When a-Si₀.₀₇Sb₀.₃₂Te₀.₆₁ is calculated with r²SCAN+rVV10 (remark: a learned potential made the glass; this method failed its lab check; its conductivities tend to be low), the 600 K thermal conductivity by the Allen-Feldman (AF) method is 0.148 W/m-K. We ran r²SCAN+rVV10 on a-HfLaSiOxNy (Hf:La:Si = 74:17:9, O:N = 70:30) (remark: a learned potential made the glass; this method failed its lab check; its conductivities tend to be low) and found that its 600 K thermal conductivity by the Allen-Feldman (AF) method is 0.864 W/m-K. When a-Si₀.₁Te₀.₉O₂ is calculated with r²SCAN+rVV10 (remark: a learned potential made the glass; this method failed its lab check; its conductivities tend to be low), the 100 K thermal conductivity by the Allen-Feldman (AF) method is 0.312 W/m-K, the 150 K thermal conductivity by the Allen-Feldman (AF) method is 0.397 W/m-K, the 200 K thermal conductivity by the Allen-Feldman (AF) method is 0.455 W/m-K, the 250 K thermal conductivity by the Allen-Feldman (AF) method is 0.497 W/m-K, the 400 K thermal conductivity by the Allen-Feldman (AF) method is 0.567 W/m-K and the 500 K thermal conductivity by the Allen-Feldman (AF) method is 0.589 W/m-K. We ran r²SCAN+rVV10 on amorphous Ti74Ta19Ba7 oxide (remark: a learned potential made the glass; this method failed its lab check; its conductivities tend to be low) and found that its 600 K thermal conductivity by the Allen-Feldman (AF) method is 1.13 W/m-K. When a-Ge₀.₃₇As₀.₃S₀.₃₃ is calculated with r²SCAN+rVV10 (remark: a learned potential made the glass; this method failed its lab check; its conductivities tend to be low), the 100 K thermal conductivity by the Allen-Feldman (AF) method is 0.195 W/m-K, the 150 K thermal conductivity by the Allen-Feldman (AF) method is 0.214 W/m-K, the 200 K thermal conductivity by the Allen-Feldman (AF) method is 0.223 W/m-K, the 250 K thermal conductivity by the Allen-Feldman (AF) method is 0.227 W/m-K, the 400 K thermal conductivity by the Allen-Feldman (AF) method is 0.233 W/m-K and the 500 K thermal conductivity by the Allen-Feldman (AF) method is 0.234 W/m-K. When amorphous Hf82Si18 oxide is calculated with r²SCAN+rVV10 (remark: a learned potential made the glass; this method failed its lab check; its conductivities tend to be low), the 100 K thermal conductivity by the Allen-Feldman (AF) method is 0.373 W/m-K, the 150 K thermal conductivity by the Allen-Feldman (AF) method is 0.511 W/m-K, the 200 K thermal conductivity by the Allen-Feldman (AF) method is 0.616 W/m-K, the 250 K thermal conductivity by the Allen-Feldman (AF) method is 0.694 W/m-K, the 400 K thermal conductivity by the Allen-Feldman (AF) method is 0.824 W/m-K and the 500 K thermal conductivity by the Allen-Feldman (AF) method is 0.865 W/m-K. We ran r²SCAN+rVV10 on a-Hf₀.₇₁Ti₀.₂₉O₂ (remark: a learned potential made the glass; this method failed its lab check; its conductivities tend to be low) and found that its 100 K thermal conductivity by the Allen-Feldman (AF) method is 0.397 W/m-K, its 150 K thermal conductivity by the Allen-Feldman (AF) method is 0.564 W/m-K, its 200 K thermal conductivity by the Allen-Feldman (AF) method is 0.694 W/m-K, its 250 K thermal conductivity by the Allen-Feldman (AF) method is 0.792 W/m-K, its 400 K thermal conductivity by the Allen-Feldman (AF) method is 0.953 W/m-K and its 500 K thermal conductivity by the Allen-Feldman (AF) method is 1.00 W/m-K. We ran r²SCAN+rVV10 on a-Ge₀.₃₅Te₀.₂₇Se₀.₃₈ (remark: a learned potential made the glass; this method failed its lab check; its conductivities tend to be low) and found that its 100 K thermal conductivity by the Allen-Feldman (AF) method is 0.126 W/m-K, its 150 K thermal conductivity by the Allen-Feldman (AF) method is 0.133 W/m-K, its 200 K thermal conductivity by the Allen-Feldman (AF) method is 0.136 W/m-K, its 250 K thermal conductivity by the Allen-Feldman (AF) method is 0.138 W/m-K, its 400 K thermal conductivity by the Allen-Feldman (AF) method is 0.140 W/m-K and its 500 K thermal conductivity by the Allen-Feldman (AF) method is 0.140 W/m-K.